Within HSE06 hybrid DFT, Zr on Hf's site next to interstitial O in HfO2 (Pca21) (charge -1, spin 1/2, about C1 symmetry, nucleus: O with 3 Hf at 2.05 to 2.15 Å, 2.48 Å from the atom with the most spin) (remark: this charge is never the stable one; the electron may be partly the host's own) is found to have an isotropic hyperfine parameter a for ¹⁷O of -6.16 MHz, an axial component of the ¹⁷O hyperfine tensor, (A∥ − A$_{iso}$)/2 of -5.23 MHz, a ¹⁷O NQCC of 2.02 MHz, an electric field gradient asymmetry parameter of 0.28, an atomic spin population (Voronoi partitioning) of 0.028 electrons and a spin-up minus spin-down s occupation in the atom's PAW sphere of 0.001 electrons.
Within HSE06 hybrid DFT, a complex of an Y substitutional on La and a Zr substitutional on La in A-lanthanum sesquioxide (charge 0, spin 1/2, about Cs symmetry, nucleus: O with 1 Zr at 2.12 Å, 1 Y at 2.25 Å and 2 La at 2.43 Å, 2.12 Å from the atom with the most spin) (remark: this charge is never the stable one) is found to have an isotropic hyperfine parameter a for ¹⁷O of -3.95 MHz, an axial component of the ¹⁷O hyperfine tensor, (A∥ − A$_{iso}$)/2 of -4.53 MHz, a ¹⁷O NQCC of -0.54 MHz, an electric field gradient asymmetry parameter of 0.70, an atomic spin population (Voronoi partitioning) of 0.065 electrons and a spin-up minus spin-down s occupation in the atom's PAW sphere of 0.001 electrons.
Within HSE06 hybrid DFT, a complex of a N substitutional on O and a Na substitutional on Zn in wurtzite zinc monoxide (charge +2, spin 1, about C1 symmetry, nucleus: O with 4 Zn at 1.93 to 1.98 Å, 3.15 Å from the atom with the most spin) is found to have an isotropic hyperfine parameter a for ¹⁷O of -3.70 MHz, an axial component of the ¹⁷O hyperfine tensor, (A∥ − A$_{iso}$)/2 of -1.47 MHz, a ¹⁷O NQCC of -0.52 MHz, an electric field gradient asymmetry parameter of 0.11, an atomic spin population (Voronoi partitioning) of 0.015 electrons and a spin-up minus spin-down s occupation in the atom's PAW sphere of 0.001 electrons.
Within HSE06 hybrid DFT, a Cr substitutional on Zr in m-zirconium(IV) oxide (charge -2, spin 2, about C1 symmetry, nucleus: O with 3 Zr at 2.06 to 2.18 Å, 2.8 Å from the atom with the most spin) is found to have an isotropic hyperfine parameter a for ¹⁷O of -3.65 MHz, an axial component of the ¹⁷O hyperfine tensor, (A∥ − A$_{iso}$)/2 of -0.85 MHz, a ¹⁷O NQCC of 0.84 MHz, an electric field gradient asymmetry parameter of 0.06, an atomic spin population (Voronoi partitioning) of 0.023 electrons and a spin-up minus spin-down s occupation in the atom's PAW sphere of 0.002 electrons.
Within DD-PBE0 on HSE06 geometries, a complex of an Al substitutional on Hf and a N substitutional on O in HfZrO$_{4}$ (hafnium zirconate) (Pc) (polar orthorhombic phase, Hf and Zr in alternate (001) planes, charge +1, spin 1/2, on the O site with 2 Hf and 1 Zr at a mean 2.11 Å, about C1 symmetry, nucleus: O with 2 Zr at 2.03 to 2.15 Å and 1 Hf at 2.09 Å, 2.61 Å from the atom with the most spin) is found to have an isotropic hyperfine parameter a for ¹⁷O of -9.00 MHz, an axial component of the ¹⁷O hyperfine tensor, (A∥ − A$_{iso}$)/2 of -5.11 MHz, a ¹⁷O NQCC of 1.64 MHz and an atomic spin population (Voronoi partitioning) of 0.029 electrons.
An Ir substitutional on Al in alpha-aluminum(III) oxide (R$\bar{3}$c) (charge +3, spin 3/2, about C3 symmetry, nucleus: O with 1 Ir at 1.87 Å and 3 Al at 1.93 to 2.12 Å, 1.87 Å from the atom with the most spin, mean of 3 alike) was studied in DD-PBE0 on HSE06 geometries, where its isotropic hyperfine parameter a for ¹⁷O equals -9.78 MHz, its axial component of the ¹⁷O hyperfine tensor, (A∥ − A$_{iso}$)/2 equals 8.65 MHz, its ¹⁷O NQCC equals -4.10 MHz and its atomic spin population (Voronoi partitioning) equals 0.286 electrons.
A Se substitutional on O in monoclinic gallium sesquioxide (charge +1, spin 1/2, on the O site with 3 Ga at a mean 1.91 Å, about C1 symmetry, nucleus: O with 3 Ga at 1.88 to 2.03 Å, 2.56 Å from the atom with the most spin) was studied in PBEsol on HSE06 geometries (remark: this charge is never the stable one), where its isotropic hyperfine parameter a for ¹⁷O equals -60.8 MHz, its axial component of the ¹⁷O hyperfine tensor, (A∥ − A$_{iso}$)/2 equals -33.5 MHz, its ¹⁷O NQCC equals 3.63 MHz and its atomic spin population (Voronoi partitioning) equals 0.216 electrons.
A complex of a Ti substitutional on Mg and a Mg vacancy defect in rock-salt magnesium monoxide (charge +1, spin 1/2, about Cs symmetry, nucleus: O with 5 Mg at 2.01 to 2.05 Å, 3.05 Å from the atom with the most spin) was studied in r²SCAN on HSE06 geometries (remark: HSE06, which gave the structure, may spread the hole too far; in a test radical the isotropic part was over 25% off the all-electron value), where its isotropic hyperfine parameter a for ¹⁷O equals -6.81 MHz and its axial component of the ¹⁷O hyperfine tensor, (A∥ − A$_{iso}$)/2 equals -10.1 MHz.
A complex of a Li substitutional on Zn and a Zn antisite on the Ga site in InGaZnO$_{4}$ (indium gallium zinc oxide) (P2/m) (Ga and Zn ordered in rows, charge -1, spin 1/2, about C1 symmetry, nucleus: O with 1 Li at 1.95 Å and 2 Zn at 1.97 to 2.01 Å, with the most spin) was studied in r²SCAN on HSE06 geometries (remark: in a test radical the isotropic part was over 25% off the all-electron value), where its isotropic hyperfine parameter a for ¹⁷O equals -101 MHz and its axial component of the ¹⁷O hyperfine tensor, (A∥ − A$_{iso}$)/2 equals -121 MHz.
A complex of a F substitutional on O and a N substitutional on O in rutile germanium(IV) oxide (P4$_{2}$/mnm) (charge +1, spin 1/2, about C2v symmetry, nucleus: O with 3 Ge at 1.89 to 1.90 Å, 2.65 Å from the atom with the most spin, mean of 4 alike) was studied in HSE06 hybrid DFT, where its isotropic hyperfine parameter a for ¹⁷O equals -6.59 MHz, its axial component of the ¹⁷O hyperfine tensor, (A∥ − A$_{iso}$)/2 equals -3.94 MHz, its ¹⁷O NQCC equals 7.91 MHz, its electric field gradient asymmetry parameter equals 0.20, its atomic spin population (Voronoi partitioning) equals 0.020 electrons and its spin-up minus spin-down s occupation in the atom's PAW sphere equals 0.001 electrons.
Bi on Y's site in cubic Y2O3 (Ia-3) (charge -3, spin 1/2, on the Y site with 6 O at a mean 2.28 Å, about C1 symmetry, nucleus: O with 4 Y at 2.23 to 2.33 Å, 3.49 Å from the atom with the most spin) was studied in r²SCAN on HSE06 geometries (remark: this charge is never the stable one; in a test radical the isotropic part was over 25% off the all-electron value), where its isotropic hyperfine parameter a for ¹⁷O equals -14.4 MHz and its axial component of the ¹⁷O hyperfine tensor, (A∥ − A$_{iso}$)/2 equals -3.54 MHz.
A complex of a C substitutional on O and an interstitial Na atom in alpha-quartz silicon(IV) oxide (charge 0, spin 1/2, about C1 symmetry, nucleus: O with 2 Si at 1.60 Å, 2.79 Å from the atom with the most spin) was studied in r²SCAN on HSE06 geometries (remark: in a test radical the isotropic part was over 25% off the all-electron value), where its isotropic hyperfine parameter a for ¹⁷O equals -5.09 MHz and its axial component of the ¹⁷O hyperfine tensor, (A∥ − A$_{iso}$)/2 equals -3.78 MHz.